When SnAg₂GeS₄ (Pmn2₁) is calculated with r2SCAN meta-GGA, the Frohlich binding (hole) is 30 meV and the Frohlich binding (electron) is 30 meV.